First-principles data

Compound, Symmetry, Case, Theory, Remark, Result
alpha-aluminum(III) oxide, -, "complex formed by N substituting for O and interstitial Cu, charge +1, spin 1/2, about C1 symmetry, nucleus: O with 4 Al at 1.91 to 2.08 Å and 1 Cu at 1.96 Å, 1.96 Å from the atom with the most spin", DD-PBE0 on HSE06 geometries, -, ¹⁷O isotropic hyperfine coupling constant -32.0 MHz; anisotropic ¹⁷O hyperfine coupling constant b (A∥ = a + 2b) -10.4 MHz; oxygen-17 quadrupole coupling constant (QCC) 2.19 MHz; net spin within the atom's Voronoi cell 0.051 electrons
low quartz (silicon(IV) oxide), -, "complex formed by Sn substituting for Si and interstitial Na, charge 0, spin 1/2, about C1 symmetry, nucleus: O with 2 Si at 1.61 to 1.62 Å, 3.46 Å from the atom with the most spin", HSE06, -, smallest-magnitude principal value of the ¹⁷O hyperfine tensor -12.2 MHz; intermediate-magnitude principal value of the ¹⁷O hyperfine tensor -12.3 MHz; ¹⁷O principal hyperfine coupling constant (largest in magnitude) -17.5 MHz; A_iso^core(¹⁷O) 1.01 MHz
"near-interface As dangling bond backed by Al, Ga and In (one each) in an Al2O3 on As-terminated In0.5Ga0.5As(001) stack", -, "1.1 Å into the In0.5Ga0.5As from interface 1, the upper As-terminated (001) face of In0.5Ga0.5As against Al2O3, total charge 0, reaction: among the atoms of As• + NH3, a step that breaks As-As and N-H and forms As-H and As-N", HSE06 + transition-state theory with a kT/h prefactor, one path at one site in one model; a more direct path may be much lower; an end point may not be fully relaxed; not checked against measurements, "lg(k_f/s⁻¹), ZPE-corrected, at 125 °C -1.0; lg(k_f/s⁻¹), ZPE-corrected, at 400 °C 4.9; log10 of the reverse-reaction rate per second with zero-point vibrational energy correction, 125 °C 6.8; log10 of the reverse-reaction rate per second with zero-point vibrational energy correction, 400 °C 9.5"
amorphous In-Ga oxide (In:Ga = 2:1), -, "Ga atom (bonded to 5 O; 2.84 Å from the defect) at an O vacancy holding one H (charge +1; as H on metal; the missing O was bonded to 2 In and 2 Ga; nearest metals In at 1.9 Å, Ga at 2.0 Å, In at 2.1 Å, Ga at 2.9 Å and Ga at 3.6 Å)", HSE06 on r2SCAN geometries, "such values missed their lab check; a learned potential made the glass; includes a lasting rearrangement of the glass; the sign means little, as η is near 1", ⁷¹Ga quadrupole coupling C_Q (eQV_zz/h) 18.7 MHz
reaction Ir(EtCp)(chd)* → Ir(chd)* + (EtCp)* on Ir(111) precovered with 3.7 NH per nm², -, "1.61 nm² cell, chd: 1,3-cyclohexadiene", RPBE//rev-vdW-DF2, "the layer has a lower arrangement that the search missed; the search may have missed a lower arrangement of the layer; DFT didn't follow the whole path; the saddle is mainly another motion than the bond's breaking; the reactant is unbound in this method, so this means little", transition-state energy relative to the adsorbed reactant 2.57 eV
Ru(0001) covered by a quarter monolayer of hcp-hollow O in a (2×2) structure, -, "band of the antisymmetric N-C stretch of CH3 bonded to N (mixed with the rock of CH3 bonded to N; the lower in wavenumber of 2 such; 2 modes per cell) at the reacting site after the step Ti(NMe2)4 → Ti(NMe2)3* + NMe2*, 1.0 nm² surface cell", rev-vdW-DF2, not checked against measurements; the product may have lower forms, surface-normal component of the infrared intensity per cell 0.0 km/mol
β-gallium sesquioxide, -, "complex formed by Be substituting for Ga and S substituting for O, charge 0, spin 1/2, on the Ga site with 4 O at a mean 1.84 Å and the O site with 3 Ga at a mean 1.91 Å, about Cs symmetry, nucleus: Ga with 4 O at 1.83 to 1.87 Å, 3.25 Å from the atom with the most spin, mean of 2 alike", DD-PBE0 on HSE06 geometries, this charge is never the stable one, ⁶⁹Ga quadrupolar coupling constant C_Q 15.9 MHz; net spin within the atom's Voronoi cell 0.001 electrons
RuSi (ruthenium monosilicide), No. 221, under [210] uniaxial tensile stress, RPBE, not checked against measurements; in r2SCAN an instability sets in before the peak, nominal tensile strain at the stress maximum 17.5 %
zircon (ZrSiO4), -, "complex formed by La substituting for Zr and a missing O atom, charge -2, spin 1/2, about Cs symmetry, nucleus: O with 1 Si at 1.61 Å, 1 Zr at 2.08 Å and 1 La at 2.60 Å, 4.67 Å from the atom with the most spin", HSE06, -, ¹⁷O isotropic hyperfine coupling constant -6.31 MHz; anisotropic ¹⁷O hyperfine coupling constant b (A∥ = a + 2b) -0.61 MHz; oxygen-17 quadrupole coupling constant (QCC) -3.43 MHz; η_Q 0.04; net spin within the atom's Voronoi cell 0.005 electrons; s contribution to the site's PAW-sphere spin magnetisation 0.001 electrons
Si2H6* → SiH3SiH2* + H* on Rh(211) already carrying 5.6 × 10¹⁴ Cl adatoms/cm², -, supercell area of 1.07 nm², rev-vdW-DF2, this method missed its lab check on clean surfaces' barriers; the saddle has no imaginary mode on a rigid slab; the saddle is mainly another motion than the bond's breaking, transition-state energy relative to the gas-phase reactant -0.23 eV
a-In–Ga–Zn–O with cation ratio In:Ga:Zn = 1:4:1, -, "O atom (neighbours Ga at 1.89 Å (which has 4 O), Ga at 2.00 Å (5 O), Ga at 2.01 Å (4 O), In at 2.43 Å (6 O); 2.69 Å from the defect) at an O vacancy holding one H (charge 0; as H on metal; the missing O was bonded to 2 Ga; nearest metals Ga at 1.7 Å, Ga at 2.1 Å, Ga at 2.7 Å, Zn at 2.8 Å and Zn at 3.1 Å)", LAK on r2SCAN geometries, a learned potential made the glass; it may ionize in a larger cell; this form is never the stable one in HSE06, atomic s spin population ρ_s in the PAW sphere 0.009 electrons; n_p↑ − n_p↓ within the atomic PAW sphere 0.041 electrons
zincblende boron monoarsenide, -, "Ti substituting for B, charge-neutral, 1 unpaired spin, Ti relaxed off-center to an interstitial-like position next to a vacancy", PBEsol (partly with r2SCAN force constants) + T-matrix, "not checked against measurements; leaves out scattering by the defect's spin or reorientation; rough, as its electronic state depends on the k-points; sensitive to a small gap between the defect's levels", "lowest frequency of resonant phonon scattering, identified from phase shifts, sharp or broad 2.3 THz"
H-passivated Si(100)-2×1 surface made up of H–Si–Si–H dimers, -, "band of the C-H stretch of CH bonded to two C and Ru (4 modes per cell) at the reacting site after the step Si-H* + Ru(EtCp)(dmpd) → Si-Ru(EtCp)* + Hdmpd (dmpd = 2,4-dimethylpentadienyl), 1.2 nm² surface cell", r2SCAN+rVV10, the product may have lower forms, intensity-weighted harmonic frequency ΣI_iω_i/ΣI_i 3214 cm-1; Morse estimate of the anharmonic vibrational wave number 3088 cm-1; ω_harm (D in place of H) 2380 cm-1
amorphous In-Zn-O with In:Zn = 1:1, -, "In atom (bonded to 4 O; 3.49 Å from the defect) at interstitial H (charge -1; as H on metal; nearest metals Zn at 1.7 Å, Zn at 1.7 Å, Zn at 2.1 Å, In at 3.4 Å and Zn at 3.5 Å)", HSE06 on r2SCAN geometries, "such values missed their lab check, which had only other elements; a learned potential made the glass; usually not the lowest form at this charge; includes a lasting rearrangement of the glass", ¹¹⁵In NMR quadrupolar coupling parameter C_Q 420 MHz
cleavage of the Si–O bond in the Al silicate model cluster Si(OH)3-OAl(OH)2(H2O) by aqueous HF, -, "associative attack at 1 molar etchant, with 3 more water molecules included explicitly", ωB97M-V/C-PCM//B3LYP-D4, "this method missed its lab check; the metal has fewer neighbors than in many solids, so may react far more easily than its film; the metal may hold too few waters; forms with a further bridge, which can be much lower, were left out", Δ‡G at 25 °C (greatest increase from the reactants or any preceding local minimum) 52.6 kJ/mol; log10 of the Eyring rate constant per bond (s⁻¹) at 25 °C and 1 M etchant 3.6
a-In–Ga–Zn–O with cation ratio In:Ga:Zn = 2:3:1, -, "In atom (bonded to 6 O; to 5 O without the defect; 2.64 Å from the defect) at interstitial H (charge +1; as a hydroxyl; nearest metals Zn at 2.5 Å, Ga at 2.6 Å, In at 2.6 Å, In at 2.7 Å and In at 2.7 Å)", HSE06 on r2SCAN geometries, "such values missed their lab check, which had only other elements; a learned potential made the glass; the sign means little, as η is near 1", ¹¹⁵In NMR quadrupolar coupling parameter C_Q -218 MHz